Calculated properties

## SiH2(NHtBu)2 adsorbed on bare AlN(10-10), coverage 0.59 per nm², intact
RPBE-D3//r2SCAN+rVV10 results
remark: not checked against measurements; partly dissociated, with a bond stretched by over 18%
adsorption energy (negative if bound): -4.24 eV

## bare Mo(110), surface Mo atom (bonded to 10 Mo, and to C of the adsorbate; level with the adsorbate-free surface's top heavy atom) beside intact adsorbed CF3COOH, coverage 0.89 per nm²
r2SCAN ΔSCF on r2SCAN+rVV10 geometries results
remark: its lab check passed, but had no case like this
core-level Mo 3d5/2 binding energy (from the Fermi level, calibrated to one measured line): 227.59 eV
core-level Mo 3d5/2 binding-energy shift (relative to the substrate's own line): -0.31 eV
initial-state part of the Mo 3d5/2 shift (relative to the substrate's own line): -0.19 eV
final-state (screening) part of the Mo 3d5/2 shift (relative to the substrate's own line): -0.12 eV

## ZrN (zirconium nitride) (#225), Ni diffusion by exchange with a vacancy, on N's site, paired with a vacancy of N
PBEsol on r2SCAN geometries results
remark: the same calculation in r2SCAN missed its lab check
activation energy of diffusion at a fixed vacancy concentration: 2.99 eV

## gaseous CoH2Cl, name: chlorodihydridocobalt
CCSD(T)//ωB97X-D3(BJ) results
remark: not checked against measurements; a ground state's spin is unsure; a species has a lower, rearranged form
vertical ionization energy: 9.61 eV
vertical electron affinity: 1.70 eV